compound & symmetry & case & method & remark & result & experimental value \\
\hline
B1 HfC & - & - & r2SCAN meta-GGA & - & density ρ 12.66 g cm⁻³; decomposition energy (negative if stable) -79 meV atom⁻¹; atomization energy per atom 8.07 eV per atom; DOS at the Fermi level 0.12 per eV per atom & density = 12.67 g/cm³ (rock salt, theoretical density), cohesive energy = 8.05 eV per atom (cubic, atomization energy from thermochemical data at 298 K) \\
hexagonal rubidium yttrium telluride (RbY$_3$Te$_4$) & P6$_3$/mmc & - & DFT (PBEsol) & - & shear modulus of elasticity 18 GPa; elastic modulus 48 GPa & - \\
orthorhombic hafnium selenide (HfSe$_5$) & Cmcm & - & r2SCAN meta-GGA & - & V/N 27.3 Å3/atom & - \\
Mn6Co5Ge & P3m1 & (01-14) surface & r2SCAN meta-GGA & - & specific surface energy 2.20 J/m2 & - \\
rhombohedral FeF3 & R-3c & - & r2SCAN meta-GGA & - & calculated bandgap 2.96 eV & - \\
tetragonal yttrium scandium oxide (Y$_2$Sc$_2$O) & P4/mmm & - & r2SCAN meta-GGA & - & density ρ 4.31 g cm⁻³; decomposition energy (negative if stable) 82 meV atom⁻¹; atomization energy per atom 5.04 eV per atom; DOS at the Fermi level 1.04 per eV per atom & - \\
cubic intermetallic HfW & Pm$\bar{3}$m & - & r2SCAN meta-GGA & - & density ρ 16.45 g cm⁻³; decomposition energy (negative if stable) 369 meV atom⁻¹; atomization energy per atom 6.92 eV per atom; DOS at the Fermi level 1.53 per eV per atom & - \\
hexagonal strontium tungsten nitride (Sr$_3$WN$_3$) & P6$_3$/m & - & r2SCAN meta-GGA & - & B$_0$ 61 GPa & - \\
orthorhombic calcium zirconium oxide (Ca$_2$ZrO$_4$) & Pbam & (130) surface & r2SCAN meta-GGA & - & specific surface energy 1.26 J/m2 & - \\
Zr4AlGe & I422 & (211) surface & r2SCAN meta-GGA & - & specific surface energy 1.88 J/m2 & - \\
infinite-layer SrFeO$_2$ & P4/mmm & (101) surface & r2SCAN meta-GGA & - & specific surface energy 0.95 J/m2 & - \\
LiNiVO4 & Imma & temperature: 300 & Boltzmann equation in PET-OMat, on a structure that the potential relaxed and DFT didn't & without scattering by spins & κ$_L$ along b at 300 K (BTE, MLIP) 4.69 W/m·K; phonon thermal conductivity along the c axis at 300 K from the BTE with an ML potential 6.07 W/m·K & - \\
monoclinic scandium tantalum carbide (ScTa$_5$C$_5$) & C2/m & - & r²SCAN, intrinsic part, bands filled at 300 K & - & unconventional spin Hall conductivity (r²SCAN, spin polarisation along the spin flow) 273 ħ/e S/cm; r2SCAN SHC -558 ħ/e S/cm & - \\
La2PdCu3 & Imm2 & - & r2SCAN meta-GGA & - & B$_0$ 77 GPa & - \\
monoclinic bismuth manganese scandium oxide (Bi$_2$MnScO$_6$) & P2$_1$/c & (010) surface & r2SCAN meta-GGA & - & E$_{vac}$ − E$_{VBM}$ 5.21 eV & - \\
Zr4BN & I-4m2 & - & phonons alone in r²SCAN, at 300 K & - & electron mean free path λ at 300 K (r2SCAN) 2.8 nm & - \\
CuCd2AlS4 & I-4 & - & r2SCAN meta-GGA & - & V/N 21.6 Å3/atom & - \\
H-phase Ti$_2$AlC & - & - & DFT (PBEsol) & - & density ρ 4.11 g cm⁻³; decomposition energy (negative if stable) -20 meV atom⁻¹; DOS at the Fermi level 0.32 per eV per atom & density = 4.1 g/cm³ (211 MAX phase) \\
orthorhombic Ag1 Al1 S1 Te1 & I2$_1$2$_1$2$_1$ & - & at 0 K, r²SCAN & - & max. clamped EO coefficient r$_{ij}$ 2.95 pm/V; maximum ratio of clamped n³r to the dielectric constant in the field direction 5.27 pm/V; clamped Pockels figure of merit n³r maximised over direction 49.2 pm/V & - \\
trigonal Co1 F1 Li2 O2 & P$\bar{3}$m1 & - & r²SCAN+U & - & B$_0$ 134 GPa & - \\
hexagonal calcium copper zinc phosphide (Ca$_2$CuZn$_2$P$_3$) & P6$_3$/mmc & - & r²SCAN+rVV10 & - & calculated bandgap 0.40 eV & - \\
orthorhombic intermetallic Fe$_5$Pt$_3$ & Cmmm & - & r2SCAN meta-GGA & - & density ρ 13.22 g cm⁻³; decomposition energy (negative if stable) 32 meV atom⁻¹; atomization energy per atom 5.29 eV per atom; DOS at the Fermi level 0.55 per eV per atom & - \\
tetragonal ordered Zr$_{0.25}$Ti$_{0.75}$Al & P4/mmm & - & r2SCAN meta-GGA & - & shear modulus of elasticity 69 GPa; elastic modulus 172 GPa & - \\
orthorhombic titanium zinc nitride (Ti$_2$ZnN) & Cmcm & - & r2SCAN meta-GGA & - & clean-limit coherence length (r2SCAN) 336 nm; λ$_L$ (clean limit) 77 nm; twice the first moment of the Eliashberg function α²F(ω) in r2SCAN 540 meV²; logarithmic average phonon frequency ω$_{log}$ in r2SCAN 24.1 meV & - \\
monoclinic hafnium zinc silicide (Hf$_3$ZnSi$_3$) & C2/m & (113) surface & r2SCAN meta-GGA & - & work function Φ 4.33 eV & - \\
cubic neptunium carbide (Np$_2$C$_3$) & I$\bar{4}$3d & - & r2SCAN meta-GGA & - & V/N 14.0 Å3/atom & - \\
cubic copper nickel oxide (CuNi$_2$O$_4$) & Fd$\bar{3}$m & - & r2SCAN meta-GGA & - & highest magnetic moment on any atom 0.82 μ_B; saturation magnetisation μ_0M_s 0.17 T; unsigned degree of spin polarisation at E$_F$ 100 % & - \\
hexagonal intermetallic HfNiAl & P$\bar{6}$2m & - & r2SCAN meta-GGA & - & V/N 15.4 Å3/atom & - \\
triclinic sodium manganese oxide (Na$_2$Mn$_3$O$_7$) & P$\bar{1}$ & - & HSE06 hybrid DFT & - & calculated lowest direct bandgap 3.48 eV & - \\
CaCd2Se2S & Cmc21 & - & r²SCAN+rVV10 & - & ΔE$_f$ -1.17 eV per atom & - \\
hexagonal intermetallic AgZn$_5$ & P$\bar{6}$2m & - & DFT (PBEsol) & - & V/N 14.3 Å3/atom & - \\
orthorhombic intermetallic TiW$_2$Re & Immm & (001) surface & r2SCAN meta-GGA & - & specific surface energy 3.25 J/m2 & - \\